First-principles data

According to DD-PBE0 on HSE06 geometries, F on O's site next to a vacancy of Ga in beta-Ga2O3 (space group C2/m) (charge -1, spin 1/2, on the Ga site with 4 O at a mean 1.84 Å and the O site with 3 Ga at a mean 1.91 Å, about Cs symmetry, nucleus: Ga with 6 O at 1.91 to 2.09 Å, 1.97 Å from the atom with the most spin, mean of 2 alike) has a ⁶⁹Ga quadrupolar coupling constant C_Q of 11.8 MHz and a Voronoi spin population of the atom of -0.007 electrons.

According to DFT-HSE06, O on N's site next to interstitial F in wurtzite GaN (space group P63mc) (charge +1, spin 1/2, about C1 symmetry, nucleus: Ga with 4 N at 1.95 to 1.96 Å, 2.7 Å from the atom with the most spin) (remark: this charge is never the stable one; the sign means little, as η is near 1) has a ⁶⁹Ga quadrupolar coupling constant C_Q of 2.80 MHz and a quadrupole asymmetry parameter of 0.95.

At the DD-PBE0 on HSE06 geometries level, an interstitial nitrogen atom (N_i) in InGaZnO4 (space group #10) (Ga and Zn ordered in rows, charge +1, spin 1, about Cs symmetry, nucleus: Ga with 5 O at 1.87 to 2.11 Å, 2.59 Å from the atom with the most spin) (remark: this charge is never the stable one) shows a ⁶⁹Ga quadrupolar coupling constant C_Q of 13.4 MHz and a Voronoi spin population of the atom of 0.008 electrons.